Computed values

GaInO3 [R3c], (11-20) surface, 5.3 Å film by HSE06@PBE => VBM depth below vacuum 8.0 eV
Ga2AlP2As [I-4m2, tetragonal], (100) surface, thickness t = 5.9 Å by PBEsol => electron affinity χ 5.1 eV